DFT results

gaseous SnCl3(iPr-amd), iPr-amd: N,N'-diisopropylacetamidinato by PBE0-D3(BJ) -> total dipole moment 7.40 D, HOMO energy level -6.99 eV, calculated ΔE_HOMO-LUMO 5.28 eV, zero-point vibrational energy 653.5 kJ mol⁻¹, S°(298 K) 605 J/(mol K), harmonic frequency of the strongest IR band 1604 cm^-1
Ir(111) surface with a 1/4 ML (2×2) oxygen overlayer in fcc hollow sites, surface Ir atom (bonded to O and 9 Ir, and to Si of the adsorbate; 1.2 Å below the adsorbate-free surface's top heavy atom) beside intact adsorbed SiHCl3, surface coverage 0.98 nm⁻² by r2SCAN ΔSCF on r2SCAN+rVV10 geometries (remark: its lab check passed, but had no case like this; partly dissociated, with a bond stretched by over 18%; at best metastable, as a reacted form is lower) -> Ir 4f7/2 XPS peak position on a Fermi-referenced binding-energy scale calibrated with one measured line 60.68 eV, Ir 4f7/2 BE shift from the substrate signal -0.12 eV, initial-state contribution to the substrate-referenced iridium 4f7/2 binding-energy shift -0.31 eV, Ir 4f7/2 final-state shift vs. the substrate line 0.19 eV
Al3Ti in I4/mmm, V_{Ti} defect, Strukturbericht D0_22 by PBEsol + dilute-defect thermodynamics (remark: the same calculation in r2SCAN missed its lab check on diffusion in compounds) -> apparent defect formation energy at 300 °C, stoichiometric composition 1.47 eV, Arrhenius formation energy at 300 °C in Al-rich material (0.2 at.% excess Al) 0.51 eV, Arrhenius formation energy at 300 °C in Ti-rich material (0.2 at.% excess Ti) 2.42 eV
Pca2₁ HfO2 with 3.12% Sr on cation sites, compensated by vacancies on 1.56% of O sites, (001) thin film, in-plane biaxial strain +1%, one Hf31SrO63 quasirandom supercell, homogeneous ferroelectric switching along the polar/spacer layer-exchange path by HSE06 on r2SCAN+rVV10 geometries -> calculated electronic band gap (at the transition state) 5.15 eV
wurtzite AlN co-doped with Mg (16.7% of cation sites) and Zr (16.7% of cation sites), (0001) thin film under -1% biaxial strain, one quasirandom Al32Mg8Zr8N48 supercell, monodomain state by r2SCAN (remark: not checked against measurements) -> second-order elastic constant C11 315 GPa, second-order elastic constant C12 145 GPa, second-order elastic constant C13 120 GPa, second-order elastic constant C33 259 GPa, second-order elastic constant C44 92 GPa
the gas-phase protolysis TaF5 + HCl → TaClF4 + HF by ωB97X-D3(BJ) -> d(Ta–Cl) of the new bond in the first product 2.27 Å, Ta-Cl Mayer BO (bond formed, product 1) 1.19, q_Hirshfeld(Ta) in product 1 0.93 e, H–F internuclear separation for the new bond in the second-listed product 0.93 Å, Mayer bond order between the newly bonded H and F atoms in the second product 0.97
amorphous HfO2 with 6.7 OH/nm², reaction [C2H5O]* + MoCl5 → Cl* + [C2H5O]MoCl4 at a full inhibitor layer of ethanol (bound by EtOH + OH* → C2H5O* + H2O; 5.9 per nm²), less one molecule per cell,, cell footprint 1.19 nm² by rev-vdW-DF2//r2SCAN+rVV10 (remark: not checked against measurements; in the adsorbed product the ligand only bridges to the surface; one patch of a glass that a learned potential made) -> ΔE_r for forming the adsorbed products from the non-interacting reactants -1.78 eV
a-InGaZnO4 cooled at a rate of 3 × 10¹² K/s, O atom (of a hydroxyl; neighbours Ga at 1.84 Å (which has 4 O), Ga at 1.99 Å (3 O); H at 1.017 Å; 1.02 Å from the defect) at interstitial H (charge -1; as a hydroxyl; nearest metals Ga at 2.4 Å, Ga at 2.4 Å, Zn at 2.5 Å, In at 3.1 Å and In at 3.2 Å) by r2SCAN (remark: such values missed their lab check; a learned potential made the glass; metals trap two of the electrons, and in HSE06 such forms are almost never as stable as charge +1; includes a lasting rearrangement of the glass) -> oxygen-17 quadrupolar coupling C_Q 4.61 MHz, electric field gradient asymmetry parameter 0.74
face-centred cubic Rh(111) / Cl / face-centred cubic Rh(111) stack with Cl at 7.1 × 10¹⁴ cm⁻², bottom to top, close-packed rows parallel, leads twinned by RPBE (remark: the same calculation in r2SCAN missed its lab check; an idealized interface) -> work of separation at the weakest cut 0.69 J m-2
thermal ALD of TiSi2 on Si-terminated C54-TiSi2(111) from TiI4, then SiH3Cl, doses: 10 Pa for 2 s then 100 Pa for 10 s, with 5 s purges by a mean-field microkinetic model on RPBE//rev-vdW-DF2 (worse than guessing on published processes) (remark: this model missed its lab check; some by-products' volatility is assumed; saturation is unsure, as dense layers rebuild the surface; no growth of TiSi2; that may be false, as this functional puts deposition too far uphill) -> net growth per cycle of silicon at a deposition temperature of 100 °C 0.00 atoms/nm², net growth per cycle of titanium at a deposition temperature of 100 °C 0.00 atoms/nm², net growth per cycle of silicon at a deposition temperature of 200 °C 0.00 atoms/nm², net growth per cycle of titanium at a deposition temperature of 200 °C 0.00 atoms/nm², net growth per cycle of silicon at a deposition temperature of 300 °C 0.00 atoms/nm², net growth per cycle of titanium at a deposition temperature of 300 °C 0.00 atoms/nm²
amorphous SiO2 with 4.1 OH/nm², reaction O-H* + Hf(OtBu)4 → O-Hf(OtBu)3* + tBuOH (Hf(OtBu)4 = tetrakis(tert-butoxo)hafnium) at a full inhibitor layer of bis(dimethylamino)dimethylsilane (bound by SiMe2(NMe2)2 + H* → SiC4H12N* + C2H7N; 2.1 per nm²), less one molecule per cell,, cell footprint 1.45 nm² by r2SCAN+rVV10 (remark: one patch of a glass that a learned potential made; the reference layer relaxed to a lower form; the slab has a lower form) -> atoms-in-molecules (AIM) charge of the reacting H atom at the transition state 0.63 e, atoms-in-molecules (AIM) charge of the reacting Hf atom at the transition state 2.66 e
amorphous In-Ga-Zn oxide (In:Ga:Zn = 2:1:1), O atom (neighbours Ga at 1.82 Å (which has 4 O), In at 2.13 Å (6 O), In at 2.31 Å (5 O); 2.36 Å from the defect) at an O vacancy (charge 0; the missing O was bonded to 2 Ga and 1 Zn; nearest metals Ga at 1.4 Å, Ga at 1.5 Å, Zn at 2.1 Å, Ga at 2.8 Å and Ga at 3.7 Å) by LAK on r2SCAN geometries (remark: such values missed their lab check; a learned potential made the glass) -> oxygen-17 quadrupolar coupling C_Q -3.23 MHz, electric field gradient asymmetry parameter 0.39
the reaction Al(CH3)2* + WOCl4* → Al(CH3)2Cl* + WOCl3* on W(110) by optB88-vdW//rev-vdW-DF2 (remark: this method puts whole depositions too far uphill) -> reaction energy E_rxn, non-interacting separate adsorbates -0.96 eV
AlHI2(ads) on RuAl(100) with Al termination by rev-vdW-DF2 -> ΔZPVE on adsorption 0.05 eV, net QTAIM charge on the adsorbate -0.44 e, adsorption-induced work function change at a coverage of one adsorbate per 1.07 nm² 0.64 eV, maximum harmonic vibrational wavenumber of the adsorbate 1333 cm^-1
InAl7N8 in Cm, Bi on Al's site, an ordered alloy, on the 2a site with 4 N neighbours at a mean 1.91 Å by HSE06 (remark: spin-orbit coupling matters here, and is left out; the host's gap may be too narrow) -> ε(2+/+) − E_v 1.61 eV, E_c − ε(2+/+) 2.94 eV, ε(+/0) − E_v 2.24 eV, E_c − ε(+/0) 2.31 eV, ε(0/-) − E_v 4.43 eV, E_c − ε(0/-) 0.12 eV
Au3In in Pmmn, with the a axis shorter than b by r2SCAN + SOC + Boltzmann transport (remark: the same calculation in r2SCAN missed its lab check) -> ρ_ph along the a axis at 295 K 11.5 μΩ-cm, phonon-limited electrical resistivity along b at 295 K 15.8 μΩ-cm, ρ_ph along the c axis at 295 K 15.8 μΩ-cm, directionally averaged electron-phonon resistivity at 295 K 14.1 μΩ-cm